formula; system; theory; remark; result
fcc Ir(111) / D022 Al3Ti(112) junction; stacking from bottom to top, 13:3 coincidence cell, strain ≤ 2.3%, close-packed rows rotated by 21° from one crystal to the next; PBEsol+SOC + Landauer transport; "the same calculation in r2SCAN missed its lab check on sharp joins of pure metals; an idealized interface"; "specific resistance 1.50 fΩ m²; ⟨R⟩ for electrons impinging from the bottom Ir lead 80.1 %; averaged electron reflection probability from the overlying Al3Ti side 28.8 %; area-normalized Landauer conductance 0.3620 ×10¹⁵ S/m²"
low-density a-InGaZnO4 model with ρ = 4.75 g·cm⁻³; "O atom (bonded to 3 In; 2.62 Å from the defect) at an O vacancy (charge +2; the missing O was bonded to 2 In and 1 Ga; nearest metals Ga at 2.0 Å, In at 2.4 Å, Zn at 2.8 Å, Ga at 2.8 Å and In at 2.8 Å)"; DFT-r2SCAN; "not checked against measurements; a learned potential made the glass; includes a lasting rearrangement of the glass; without the cell's charged background, about 0.2 eV higher per unit of positive charge; with the core hole its sign may differ"; "initial-state O 1s core-level shift (CLS) from the mean O binding energy in the defect-free film 0.48 eV; initial-state O 1s core-level binding energy shift relative to the same atom in the defect-free structure 0.69 eV"
Si3Ge (space group P-4m2) in which In replaces 2.08% of the Si atoms (7.5×10²⁰ cm⁻³); ordered alloy, periodic array of neutral dopants, site beside 2 Si and 2 Ge, at the undoped r2SCAN lattice, site symmetry mm2, no spin-orbit coupling; HSE06 on r²SCAN geometries; "not checked against measurements; another form is close in energy, and other methods may prefer it"; "Fermi level position below the VBM in a rigid-band model of the undoped host with the same number of holes 0.277 eV; rigid-band density of states at the Fermi level of the undoped host at the same hole concentration 4.4e+21 per eV per cm³"
amorphous 3:1:2 indium-gallium-zinc oxide; "O atom (bonded to 2 In and 1 Zn; 3.07 Å from the defect) at an O vacancy (charge 0; the missing O was bonded to 1 In and 3 Zn; nearest metals In at 1.7 Å, Zn at 2.0 Å, Zn at 2.3 Å, Zn at 2.5 Å and Zn at 3.4 Å)"; LAK on r²SCAN geometries; "such values missed their lab check; a learned potential made the glass; it may ionize in a larger cell"; ¹⁷O C_Q 4.79 MHz
Hf(OiPr)4 adsorbed on amorphous SiO2 with 4.1 OH per nm²; associative (non-dissociative) adsorption at 0.34 nm⁻²; HSE06-D3//r²SCAN+rVV10; "the same calculation in r2SCAN+rVV10 missed its lab check; one small patch, and a learned potential made the glass; counts from the monomer, though the vapour can be largely dimers; the surface is metastable, as it has a lower form; at best metastable, as a reacted form is lower in r2SCAN+rVV10"; adsorption energy, defined as E(adsorbate/surface) − E(surface) − E(free adsorbate) -1.63 eV
MoOCl4 adsorbed on the hydroxylated anatase TiO2 (001) surface (4.7 terminal OH nm⁻²); associative (non-dissociative) adsorption at 0.78 nm⁻²; HSE06-D3//r²SCAN+rVV10; "not checked against measurements; the real surface's reconstruction is left out"; adsorption energy, defined as E(adsorbate/surface) − E(surface) − E(free adsorbate) -1.31 eV
aqueous reaction between the H2F3⁻ anion and SiH(SiH3)2-H (a cluster analogue of silicon) that breaks the Si–H bond; with 3 extra explicit water molecules and 1 M etchant, via an associative route; ωB97M-V/SMD//B3LYP-D4; this method missed its lab check; "gas-phase electronic contribution to ΔG‡ at 25 °C 4.7 kJ mol⁻¹; implicit-solvent correction to the activation free energy at 25 °C 27.3 kJ mol⁻¹; zero-point component ΔE_ZPE of the Gibbs activation energy at 25 °C -1.9 kJ mol⁻¹; thermal enthalpy component of the free energy barrier at 25 °C -0.2 kJ mol⁻¹; activation entropy term −TΔS‡ at 25 °C 50.6 kJ mol⁻¹"
amorphous Al2O3 with 7.2 OH per nm²; "MoO2Cl2 adsorbed on a full inhibitor layer of ethanol (bound by EtOH + OH* → C2H5O* + H2O; 5.4 per nm²), 1.11 nm² cell, gas at 10 Pa"; transition-state theory on ωB97M-V//r²SCAN+rVV10; "not checked against measurements; one patch of a glass that a learned potential made; the slab has a lower form; with estimated vibrations"; log₁₀ of the equilibrium fractional surface coverage of the undissociated molecule at 400 °C, reactions excluded -6.7